With rev-vdW-DF2//r²SCAN+rVV10, we obtain for RuO4 adsorbed on monoclinic HfO2(001) (aminated, bridging NH2: 3.8 nm⁻², bridging OH: 3.8 nm⁻²) (A = 1.06 nm² per cell) (remark: not checked against measurements; includes a rearrangement of the surface; the slab has a lower form) a molecular adsorption energy (negative if bound) of -0.67 eV.
With r²SCAN+rVV10, we obtain for bis(diethylamino)silane adsorbed on a full inhibitor layer of aniline (bound by aniline → C6H6N* + ½ H2; 5.4 per nm²), less one molecule per cell, on bare Cu(111) (1.48 nm² cell) (remark: not checked against measurements) a molecular adsorption energy (negative if bound) of -0.58 eV.
Calculations on Mo(CO)6 adsorbed on Si0.5Ge0.5(100) with OH on the Si end and H on the Ge end of each dimer, placed on alternate sides of the row (A = 1.22 nm² per cell) with ωB97M-V//r²SCAN+rVV10 (remark: not checked against measurements; one random arrangement of the alloy) yield a molecular adsorption energy (negative if bound) of -0.68 eV.
With optB88-vdW//r²SCAN+rVV10, we obtain for H2 adsorbed on a-Ta2O5 at 4.7 OH nm⁻² with surface-bound O-Mo(PhEt)(PhEt·H)* from the bis(ethylbenzene)molybdenum + O-H* step that moves H onto a PhEt ring (A = 1.27 nm² per cell) (remark: not checked against measurements; includes a rearrangement of the surface; one patch of a glass that a learned potential made; the precursor's own reaction is doubtful; the slab has a lower form) a molecular adsorption energy (negative if bound) of -0.25 eV.